Simulation summary

BaGaTaO5 [C2/c], electrons as charge carriers by r²SCAN+SOC → Seebeck coefficient at 300 K (doping 1e+18 per cm³) -470 μV/K, Seebeck coefficient at 300 K (doping 1e+19 per cm³) -276 μV/K, Seebeck coefficient at 300 K (doping 1e+20 per cm³) -116 μV/K, Seebeck coefficient at 300 K (doping 1e+21 per cm³) -59 μV/K